Simulation summary

Within harmonic transition-state theory on optB88-vdW//rev-vdW-DF2, the surface reaction CHCHO_ads → HCO_ads + CH_ads over Ru(101̄5) (remark: the same calculation in rev-vdW-DF2 missed its lab check on barriers) is found to have a log10(kf/s⁻¹) at 200 °C of 5.2, a log10(kf/s⁻¹) at 300 °C of 6.5, a log10(kf/s⁻¹) at 400 °C of 7.5 and a log10(k_rev/s⁻¹) at 300 °C, per site at unit coverages of 2.8.
Within harmonic transition-state theory on rev-vdW-DF2, the reaction Rh(cod)* + O* → Rh* + cyclo[CH(O)CH2CH2CHCHCH2CH2CH]* on Rh(211) (cod: 1,5-cyclooctadiene) (remark: this method missed its lab check on barriers; the saddle has no imaginary mode on a rigid slab; the saddle is only one stage's, and another may be higher; DFT didn't follow the whole path) is found to have a log10 of the forward reaction rate per site in s⁻¹ at unit coverages and 200 °C of -17.2, a log10 of the forward reaction rate per site in s⁻¹ at unit coverages and 300 °C of -12.2, a log10 of the forward reaction rate per site in s⁻¹ at unit coverages and 400 °C of -8.8 and a log10(k_rev/s⁻¹) at 300 °C, per site at unit coverages of -3.0.
the reaction CH2CH* → CH2* + CH* on Si/Ti-terminated C54-TiSi2(131) (axes a < b < c) was studied in harmonic transition-state theory on optB88-vdW//rev-vdW-DF2 (remark: the same calculation in rev-vdW-DF2 missed its lab check on barriers), where its log10(kf/s⁻¹) at 200 °C equals 0.2, its log10(kf/s⁻¹) at 300 °C equals 2.4, its log10(kf/s⁻¹) at 400 °C equals 4.0 and its log10(k_rev/s⁻¹) at 300 °C, per site at unit coverages equals 0.6.
the surface reaction C₂H₄(ads) + O(ads) → CH₂CH(ads) + OH(ads) on Mo(321) was studied in harmonic transition-state theory on optB88-vdW//rev-vdW-DF2 (remark: the same calculation in rev-vdW-DF2 missed its lab check on barriers), where its log10 of the forward reaction rate per site in s⁻¹ at unit coverages and 200 °C equals 0.0, its log10 of the forward reaction rate per site in s⁻¹ at unit coverages and 300 °C equals 2.3, its log10 of the forward reaction rate per site in s⁻¹ at unit coverages and 400 °C equals 3.9 and its log10(k_rev/s⁻¹) at 300 °C, per site at unit coverages equals 4.3.
the reaction chain-C6* → CCCCC* + C* on Ir(211) (chain-C6: a chain of bare carbon atoms) was studied in harmonic transition-state theory on RPBE//rev-vdW-DF2 (remark: a much lower path may exist), where its log10(kf/s⁻¹) at 200 °C equals 5.1, its log10(kf/s⁻¹) at 300 °C equals 6.7, its log10(kf/s⁻¹) at 400 °C equals 7.8 and its log10(k_rev/s⁻¹) at 300 °C, per site at unit coverages equals -1.6.
Within harmonic transition-state theory on r2SCAN+rVV10//rev-vdW-DF2, the reaction Ru(CH3NC(CH3)NCH2)(Me-amd)(CO)2* → Ru(Me-amd)(CO)2* + CH3NC(CH3)NCH2* on Ru/Si-terminated CsCl-type RuSi(110) (Me-amd: N,N'-dimethylacetamidinate) (remark: the same calculation in rev-vdW-DF2 missed its lab check on barriers) is found to have a log10(kf/s⁻¹) at 200 °C of 3.1, a log10(kf/s⁻¹) at 300 °C of 5.0, a log10(kf/s⁻¹) at 400 °C of 6.3 and a log10(k_rev/s⁻¹) at 300 °C, per site at unit coverages of -2.8.
Within harmonic transition-state theory on optB88-vdW//rev-vdW-DF2, the surface reaction CH₃NH(ads) → CH₃(ads) + NH(ads) on Mo/N-terminated β-Mo₂N(001) (remark: the same calculation in rev-vdW-DF2 missed its lab check on barriers) is found to have a log10(kf/s⁻¹) at 200 °C of -2.4, a log10(kf/s⁻¹) at 300 °C of 0.4, a log10(kf/s⁻¹) at 400 °C of 2.3 and a log10(k_rev/s⁻¹) at 300 °C, per site at unit coverages of -5.2.
Within harmonic transition-state theory on r2SCAN+rVV10//rev-vdW-DF2, SiH₂N(CH₃)₂* dissociation to SiHN(CH₃)₂* + H* over the hexagonal MoSi₂(101̄1) surface with Si termination (remark: the same calculation in rev-vdW-DF2 missed its lab check on barriers; the surface itself rearranges) is found to have a log10(kf/s⁻¹) at 200 °C of 13.0, a log10(kf/s⁻¹) at 300 °C of 13.1, a log10(kf/s⁻¹) at 400 °C of 13.1 and a log10(k_rev/s⁻¹) at 300 °C, per site at unit coverages of 8.2.